First-principles data

| Crystal | Case | Functional | Remark | Lower-bound estimate of the decadic logarithm of the uptake-rate ratio of TiN(100) to Si3N4 at 150 °C | Lower-bound estimate of the decadic logarithm of the uptake-rate ratio of TiN(100) to Si3N4 at 250 °C | Lower-bound estimate of the decadic logarithm of the uptake-rate ratio of TiN(100) to Si3N4 at 350 °C | log10 of the TiN(100)/Si3N4 uptake rate ratio, upper limit, at 150 °C | log10 of the TiN(100)/Si3N4 uptake rate ratio, upper limit, at 250 °C | log10 of the TiN(100)/Si3N4 uptake rate ratio, upper limit, at 350 °C |
|---|---|---|---|---|---|---|---|---|---|
| clean TiN(100) vs. amorphous Si3N4 (4.3 NH2/nm², 4.3 NH/nm²) | initial uptake of tricarbonyl(trimethylenemethane)ruthenium after the inhibitor benzotriazole (100 Pa; a layer with a one-molecule gap in each cell wherever it stays), precursor at 10 Pa | transition-state theory on r2SCAN+rVV10 (no better than guessing on published processes) | this method missed its lab check on sticking probabilities; first steps on ideal surfaces, not a film's selectivity; one patch of a glass that a learned potential made; the limits are for a further step that takes 1 s or no time; the slab has a lower form; this approach missed its lab check on selectivity; uptake on Si3N4 is rough; uptake on TiN(100) is rough | -21.5 | -19.5 | -18.5 | -15.8 | -13.0 | -11.3 |